Computed values

aminated monoclinic HfO2(001), with 3.8 bridging NH2 and 3.8 bridging OH per nm², reaction N-H* + SiH3(NiPr2) → N-SiH3* + HNiPr2 (first ligand exchange), A_cell = 1.06 nm² by r²SCAN+rVV10 (remark: this method missed its lab check on barriers; the path ends above the lowest product, and the step's own rise may be far lower) -> overall barrier for reaction and desorption, taken as the largest uphill energy difference from any earlier to any later state 1.42 eV
HfSi2 (Cmcm), C49 (axes c < a < b), (010)-plane shear along [001], relaxed shear with all other stresses zero by RPBE -> true shear stress τ at γ = 19.2% 13.4 GPa, true shear stress τ at γ = 21% 12.6 GPa
α-phase PdCl2(110), reaction Pd* + 2 Cl* + HNMe2(g) → Pd vacancy + PdCl(NMe2)(g) + HCl(g) at a top Pd atom (originally bonded to 4 Cl), 1.55 nm² slab cell by rev-vdW-DF2//r²SCAN+rVV10 (remark: r2SCAN+rVV10 missed its lab check on which materials etch; another spin state is close in energy) -> ΔE_overall per atom removed 4.75 eV
OH-terminated SiO2(101) (α-cristobalite, single silanols, 4.9 OH nm⁻²), etch step (*O)3SiF + HF(g) → (*O)2SiF2 + *OH (HF breaking the Si-O back bond; biaxially strained by +2%), A_cell = 1.70 nm² by transition-state theory on HSE06-D3(BJ)//r²SCAN+rVV10 with a ωB97M-V cluster correction (remark: r2SCAN+rVV10 missed its lab check on barriers; a higher saddle may lie on the way) -> decadic logarithm of the barrier-crossing frequency per vacant site in s⁻¹ from the gas at 1 Torr and 250 °C -6.4, decadic logarithm of the barrier-crossing frequency per vacant site in s⁻¹ from the gas at 1 Torr and 600 °C -2.8, log10 of the rate constant in s⁻¹ for reaction from the adsorbed state at 25 °C -14.0, log10 of the rate constant in s⁻¹ for reaction from the adsorbed state at 250 °C -2.6, log10 of the rate constant in s⁻¹ for reaction from the adsorbed state at 600 °C 3.5
reconstructed bare β-Si3N4(0001), one impact of a neutral 15 eV Ar atom, normal incidence, aimed at a point 0.1 Å from the middle of the widest gap between the top atoms, trajectory passing 0.24 Å from N 1.7 Å below the top and 1.54 Å from Si 1.9 Å below the top, slab at 0 K, depth measured down from the host's highest atom, negative above it by r²SCAN molecular dynamics (remark: one trajectory, not a mean) -> shortest projectile–atom distance in the 1.3 fs snapshot 3.41 angstrom, shortest projectile–atom distance in the 8.9 fs snapshot 2.77 angstrom, shortest projectile–atom distance in the 16.8 fs snapshot 2.17 angstrom, shortest projectile–atom distance in the 24.1 fs snapshot 1.90 angstrom, shortest projectile–atom distance in the 28.2 fs snapshot 1.98 angstrom, shortest projectile–atom distance in the 64.9 fs snapshot 2.26 angstrom
Si2W (I4/mmm), Sb(Si), rich limits from the elemental reference phases or the onset of spontaneous vacancy formation, neglecting secondary compound phases by optB86b-vdW on r²SCAN geometries (remark: not checked against measurements; may not be converged with the cell's size) -> solution energy of Sb under W-rich conditions, relative to bulk Sb 2.13 eV, solution energy of Sb under Si-rich conditions, relative to bulk Sb 2.59 eV
nitrided SiO2 on the polar faces of 4H-SiC, Si atom (bonded to 2 N at 1.78 to 1.82 Å and 2 C at 1.92 to 1.95 Å; 2.5 Å from the defect's centre; 1.3 Å into the 4H-SiC from the interface at the C face (000-1) of 4H-SiC) at an O vacancy (charge 0; 0.6 Å into the amorphous SiO2 from the interface at the C face (000-1) of 4H-SiC) in a stack by HSE06 ΔSCF (remark: atoms' shifts narrowly missed their lab check; one small model of the interface; a lower structure may be missing; the frozen core made Si's shifts 12% too large in test molecules) -> Si 2p BE shift vs. the same atom without the defect 0.34 eV
aqueous cleavage of the Si-Sb bond of Si(OH)3-SbH2 (a cluster model of antimony-doped silicon) by water, associative mechanism, in pure water, 3 extra water molecules treated explicitly by ωB97M-V/C-PCM//B3LYP-D4 (remark: this method missed its lab check; the change with temperature is unreliable) -> log10(k_Eyring/s⁻¹) per bond at 80 °C in pure water 2.9, log10(k_Eyring/s⁻¹) per bond at 160 °C in pure water 3.2
cod(ads) + O(ads) → cyclo[CH2CH2CHCHCH2CHCHCH](ads) + OH(ads) on Rh(100), cod: 1,5-cyclooctadiene by r²SCAN+rVV10//rev-vdW-DF2 (remark: not checked against measurements) -> ΔE_rxn (species adsorbed separately) -0.62 eV
C (Fd-3m), La(C), charge-neutral paramagnetic centers with 1 unpaired electron, N_def = 1×10^20 cm^-3 by PBEsol (partly with r²SCAN force constants) + T-matrix and Boltzmann transport (remark: the same calculation in r2SCAN missed its lab check; leaves out scattering by the defect's spin or reorientation; rough, as its electronic state depends on the k-points; the force constants are rough; sensitive to a small gap between the defect's levels) -> relative decrease in lattice thermal conductivity κ_L at 300 K 84 %, additional thermal resistivity at 300 K 2.3 m K/kW
Sb-site-doped InSb (F-43m) with 2.3×10²⁰ Te atoms per cm³ (1.56% of that sublattice), neutral dopant repeated periodically, cell clamped at the dopant-free r2SCAN+rVV10 lattice, SO coupling ignored by DFT-r2SCAN (remark: not checked against measurements) -> electron–dopant scattering potential (rms matrix element × cell volume) for states 0.83 Å⁻¹ apart and 0.75 eV from the band edge 100 eV Å³
hydroxylated α-Al2O3(0001) slab carrying 15.3 bridging OH groups per square nanometer of surface, O atom (in C10H14IrO4; bonded to C and Ir; O-C 1.28 Å, O-Ir 2.04 Å) of the adsorbed product of the step O-H* + Ir(acac)3 → O-Ir(acac)2* + Hacac, adsorbed at a surface density of 0.73 × 10¹⁴ per cm² by r²SCAN on r²SCAN+rVV10 geometries (remark: the product may have lower forms) -> atoms-in-molecules (AIM) charge on O in the ground state -1.14 e, Bader charge on core-ionised O, counting the hole's positive charge -0.70 e, screening electrons gained by the adsorbate with the core hole (Bader count, which overstates charge transfer) 0.20
N3Ta4 (I4/mmm), interstitial F diffusion, F kicks out N and occupies its site en route, highest-energy saddle for three-dimensional diffusion, (3 Ta + 3 N)-coordinated F, host N displaced off-site by DFT-r2SCAN -> shortest F-Ta interatomic distance 2.00 angstrom, shortest F-N interatomic distance 2.16 angstrom, d(F–V_N) with the vacancy at the nearest ideal N site 1.17 angstrom, F hop length 2.38 angstrom
Co(CO)4 adsorbed on the CO-precovered (4.4 nm⁻²), Al/Co-terminated CoAl(110) surface, slab cell with a surface area of 0.91 nm² by rev-vdW-DF2 (remark: an adsorbed state may be short-lived; it may split as it lands) -> longest C-O bond length in the adsorbate 1.24 angstrom
reaction Ir(CH2CH)(C2H4)(acac)* → Ir(C2H4)(acac)* + CH2CH* on Ir(100), acac: acetylacetonate by rev-vdW-DF2 (remark: this method puts whole depositions too far uphill) -> ΔE_rxn (species adsorbed separately) -0.39 eV
MoOCl4(ads) → MoCl4(ads) + O(ads) on Si-terminated Mo3Si(110), CH3-precovered at 5.9 nm⁻², slab cell with a surface area of 1.35 nm² by RPBE//rev-vdW-DF2 (remark: the layer rearranges into a higher form than its reference, and a lower one may exist; the reactant is unbound in this method, so this means little) -> activation energy from the adsorbed reactant 0.99 eV
the reaction HI* → H* + I* on Mo(110) precovered with 2.3 acac per nm², 1.75 nm² cell, acac: acetylacetonate by r²SCAN+rVV10//rev-vdW-DF2 (remark: the same calculation in rev-vdW-DF2 missed its lab check on clean surfaces' barriers; the layer has a lower arrangement that the search missed; the saddle is mainly another motion than the bond's breaking) -> activation energy from the adsorbed reactant 0.35 eV
pristine (110) surface of rutile TiO2, ordered monolayer of the thiol C11H22S (R-SH → RS* + H*, R = undec-10-enyl, H* on a surface anion), 5.23 molecules/nm², 2 per cell by rev-vdW-DF2 (remark: this kind of calculation missed its lab check; sensitive to the slab's thickness; such changes were mostly too negative; not every molecule is bonded to the surface; protons moved, so the layer isn't quite the equation's product) -> work function change upon coating (vacuum level shift, no band bending) -0.59 eV
reaction ScCp2Cl(g) + 8/3 SiH3Cl(g) → ScSi(s) + 1/6 SiCl4(g) + 2 CpH(g) + 3/2 SiCl2(g) + 3 H2(g) by r²SCAN+rVV10//rev-vdW-DF2 (remark: this method missed its lab check, putting depositions too far uphill) -> ΔE_rxn (electronic) 4.40 eV, Gibbs free energy of reaction at 200 °C and 1 bar partial pressure of each gas 2.46 eV, Gibbs free energy of reaction at 300 °C and 1 bar partial pressure of each gas 2.09 eV, Gibbs free energy of reaction at 400 °C and 1 bar partial pressure of each gas 1.71 eV
AlRh (Pm-3m), vacancy-assisted Fe migration, substitutional on the Rh site, paired with a Rh vacancy, chemical potentials limited by the elemental phases or spontaneous vacancy formation, competing compounds neglected by RPBE on r²SCAN geometries (remark: the same calculation in r2SCAN missed its lab check; an upper bound; diffusion in real samples may be far faster) -> E_a for diffusion, equilibrium c_v, Rh-rich 5.08 eV, E_a for diffusion, equilibrium c_v, Al-rich 3.50 eV
an O vacancy near the interface of amorphous Al2O3 on amorphous SiO2, 0.5 Å into the amorphous Al2O3 from interface 2 by HISS (remark: one site in one model; a metastable level in HSE06; includes a wider rearrangement of the stack; a lower structure may be missing; the same calculation in HSE06 missed its lab check) -> E(+2/+1) − E_V, with E_V of amorphous Al2O3 4.57 eV
reaction ZrHCpCl2* + H* → ZrCpCl2* + H2* on Al-terminated D023-ZrAl3(110) by optB88-vdW//rev-vdW-DF2 (remark: the same calculation in rev-vdW-DF2 missed its lab check; a lower minimum lies just before the saddle) -> energy barrier measured from the isolated adsorbed reactants 1.53 eV
TaN(100) (cubic, clean, distorted), S atom (bonded to 2 H, and to Ta of the surface) of intact adsorbed H2S, adsorbed at a surface density of 0.65 × 10¹⁴ per cm² by RPBE ΔSCF on r²SCAN+rVV10 geometries (remark: not checked against measurements; the thin slab distorts; the surface is metastable, as it has a lower form; the slab is probably too thin, so it may be 0.4 eV off; at best metastable, as a reacted form is lower) -> XPS chemical shift of S 2p3/2 vs. S bonded to 2 H in H2S(g) (adsorbate-free surface work function added) -2.63 eV
the reaction AlCpCl2* → AlCpCl* + Cl* on Al-terminated Ni2Al3(10-11) by rev-vdW-DF2 -> breaking Al-Cl bond distance at the TS 3.14 angstrom, magnitude of the imaginary vibrational wavenumber at the saddle point, slab kept rigid 80 cm^-1, net Bader charge of the adsorbate at the transition state -2.67 e, ZPVE correction to the forward barrier height -0.07 eV